First-principles data

- FeF4 (P21/c): r2SCAN+U+rVV10 highest phonon frequency 827 cm-1, highest longitudinal phonon frequency at gamma 820 cm-1, mean phonon frequency 316 cm-1, Debye temperature of the mean phonon frequency 606 K, widest phonon gap 127 cm-1, zero point energy 58.8 meV/atom
- BaLu2S4 (Pnma, No. 62): DFT (r2SCAN) highest phonon frequency 330 cm-1, highest longitudinal phonon frequency at gamma 330 cm-1, mean phonon frequency 174 cm-1, Debye temperature of the mean phonon frequency 334 K, widest phonon gap 6 cm-1, zero point energy 32.3 meV/atom
- ordered In0.5Ga0.5O (R-3m, No. 166): DFT (r2SCAN) (remark: may be too low, without LO-TO splitting) highest phonon frequency 656 cm-1
- CuRu3O12 (R3c, No. 161): DFT (r2SCAN) (remark: may be too low, without LO-TO splitting) highest phonon frequency 971 cm-1
- α-KGdW2O8: DFT (r2SCAN) highest phonon frequency 947 cm-1, highest longitudinal phonon frequency at gamma 942 cm-1, mean phonon frequency 362 cm-1, Debye temperature of the mean phonon frequency 695 K, widest phonon gap 72 cm-1, zero point energy 67.3 meV/atom
- ordered Hf0.5Ti0.5O2 (P2/c, No. 13): DFT (r2SCAN) highest phonon frequency 861 cm-1, highest longitudinal phonon frequency at gamma 830 cm-1, mean phonon frequency 390 cm-1, Debye temperature of the mean phonon frequency 748 K, widest phonon gap 0 cm-1, zero point energy 72.5 meV/atom
- CuWO4 (P-1, No. 2): DFT (r2SCAN) highest phonon frequency 1028 cm-1, highest longitudinal phonon frequency at gamma 1028 cm-1, mean phonon frequency 382 cm-1, Debye temperature of the mean phonon frequency 733 K, widest phonon gap 107 cm-1, zero point energy 71.1 meV/atom
- Eu2FeH6 (Fm-3m, No. 225): DFT (r2SCAN) (remark: may be too low, without LO-TO splitting) highest phonon frequency 1647 cm-1
- SnGe2As3 (C2/m, No. 12): r2SCAN+rVV10 (remark: may be too low, without LO-TO splitting) highest phonon frequency 287 cm-1
- NdFe3(BO3)4 (R32, No. 155): r2SCAN+U highest phonon frequency 1409 cm-1, highest longitudinal phonon frequency at gamma 1401 cm-1, mean phonon frequency 523 cm-1, Debye temperature of the mean phonon frequency 1003 K, widest phonon gap 197 cm-1, zero point energy 97.2 meV/atom
- GaGeSb (P-3m1, No. 164): r2SCAN+rVV10 (remark: may be too low, without LO-TO splitting) highest phonon frequency 256 cm-1
- cassiterite (SnO2): DFT (r2SCAN) highest phonon frequency 764 cm-1, mean phonon frequency 385 cm-1, Debye temperature of the mean phonon frequency 739 K, widest phonon gap 75 cm-1, zero point energy 71.6 meV/atom, isochoric specific heat at 298 K 0.366 J/(g K); vs measured: Debye temperature 570 K
- La(SeO3)2 (C2/c, No. 15): DFT (r2SCAN) (remark: has imaginary modes; may be too low, without LO-TO splitting) highest phonon frequency 821 cm-1
- PdSb2O6 (P42/mnm, No. 136): DFT (r2SCAN) (remark: may be too low, without LO-TO splitting) highest phonon frequency 760 cm-1
- CuScS2 (Pnma, No. 62): DFT (r2SCAN) highest phonon frequency 397 cm-1, highest longitudinal phonon frequency at gamma 397 cm-1, mean phonon frequency 205 cm-1, Debye temperature of the mean phonon frequency 393 K, widest phonon gap 0 cm-1, zero point energy 38.1 meV/atom
- LaMg3Sb3 (R-3, No. 148): r2SCAN+rVV10 highest phonon frequency 276 cm-1, mean phonon frequency 150 cm-1, Debye temperature of the mean phonon frequency 288 K, widest phonon gap 37 cm-1, zero point energy 27.9 meV/atom, isochoric specific heat at 298 K 0.287 J/(g K)
- arsenopyrite-type RuSbS: DFT (r2SCAN) highest phonon frequency 411 cm-1, highest longitudinal phonon frequency at gamma 411 cm-1, mean phonon frequency 229 cm-1, Debye temperature of the mean phonon frequency 440 K, widest phonon gap 23 cm-1, zero point energy 42.7 meV/atom
- ZnIrAsO6 (P-31c, No. 163): DFT (r2SCAN) (remark: may be too low, without LO-TO splitting) highest phonon frequency 717 cm-1
- KPdZrF7 (Pnna, No. 52): DFT (r2SCAN) highest phonon frequency 588 cm-1, mean phonon frequency 250 cm-1, Debye temperature of the mean phonon frequency 480 K, widest phonon gap 0 cm-1, zero point energy 46.6 meV/atom, isochoric specific heat at 298 K 0.582 J/(g K)
- Cr3Si-type Nb3Pt: DFT (r2SCAN) highest phonon frequency 282 cm-1, mean phonon frequency 140 cm-1, Debye temperature of the mean phonon frequency 269 K, widest phonon gap 0 cm-1, zero point energy 26.1 meV/atom, isochoric specific heat at 298 K 0.202 J/(g K)
- Y2Pd2O7 (Fd-3m, No. 227): DFT (r2SCAN) highest phonon frequency 679 cm-1, highest longitudinal phonon frequency at gamma 665 cm-1, mean phonon frequency 376 cm-1, Debye temperature of the mean phonon frequency 722 K, widest phonon gap 33 cm-1, zero point energy 70.0 meV/atom
- Bi3Al5O12 (Ia-3d, No. 230): DFT (r2SCAN) highest phonon frequency 820 cm-1, mean phonon frequency 390 cm-1, Debye temperature of the mean phonon frequency 748 K, widest phonon gap 60 cm-1, zero point energy 72.6 meV/atom, isochoric specific heat at 298 K 0.383 J/(g K)
- HgAsO3 (P-31m, No. 162): DFT (r2SCAN) highest phonon frequency 762 cm-1, highest longitudinal phonon frequency at gamma 754 cm-1, mean phonon frequency 378 cm-1, Debye temperature of the mean phonon frequency 724 K, widest phonon gap 37 cm-1, zero point energy 70.2 meV/atom
- Ce2Ac2O7 (Fd-3m, No. 227): DFT (r2SCAN) highest phonon frequency 630 cm-1, mean phonon frequency 258 cm-1, Debye temperature of the mean phonon frequency 495 K, widest phonon gap 87 cm-1, zero point energy 48.0 meV/atom, isochoric specific heat at 298 K 0.278 J/(g K)
- ZnTe (P6422): r2SCAN+rVV10 highest phonon frequency 206 cm-1, highest longitudinal phonon frequency at gamma 206 cm-1, mean phonon frequency 120 cm-1, Debye temperature of the mean phonon frequency 230 K, widest phonon gap 7 cm-1, zero point energy 22.3 meV/atom; vs measured: ZnTe (zincblende, F-43m): zone-centre LO phonon 206 cm⁻¹ (single crystal, 298 K, Raman scattering), Debye temperature 223 K (from elastic constants, low-temperature limit)
- Ba5Cd2Sb4O2 (C2/m, No. 12): r2SCAN+rVV10 (remark: has imaginary modes; may be too low, without LO-TO splitting) highest phonon frequency 331 cm-1
- C4H12N2NiO6S2 (P21/c): r2SCAN+rVV10 highest phonon frequency 3498 cm-1, highest longitudinal phonon frequency at gamma 3498 cm-1, mean phonon frequency 1108 cm-1, Debye temperature of the mean phonon frequency 2126 K, widest phonon gap 1388 cm-1, zero point energy 206.1 meV/atom
- Ca5Sb3F (I4/mcm): r2SCAN+rVV10 highest phonon frequency 333 cm-1, highest longitudinal phonon frequency at gamma 330 cm-1, mean phonon frequency 152 cm-1, Debye temperature of the mean phonon frequency 291 K, widest phonon gap 40 cm-1, zero point energy 28.2 meV/atom
- ordered MoSe1.5S0.5 (P3m1, No. 156): r2SCAN+rVV10 highest phonon frequency 438 cm-1, mean phonon frequency 226 cm-1, Debye temperature of the mean phonon frequency 434 K, widest phonon gap 8 cm-1, zero point energy 42.1 meV/atom, isochoric specific heat at 298 K 0.291 J/(g K)
- ZnGeAsP (Cc, No. 9): DFT (r2SCAN) highest phonon frequency 385 cm-1, highest longitudinal phonon frequency at gamma 385 cm-1, mean phonon frequency 210 cm-1, Debye temperature of the mean phonon frequency 404 K, widest phonon gap 46 cm-1, zero point energy 39.1 meV/atom
- ordered SnTe0.25Se0.25S0.5 (P2/m, No. 10): r2SCAN+rVV10 (remark: has imaginary modes; may be too low, without LO-TO splitting) highest phonon frequency 217 cm-1
- YMg2Ni9 (R-3m, No. 166): DFT (r2SCAN) highest phonon frequency 348 cm-1, mean phonon frequency 197 cm-1, Debye temperature of the mean phonon frequency 378 K, widest phonon gap 0 cm-1, zero point energy 36.6 meV/atom, isochoric specific heat at 298 K 0.414 J/(g K)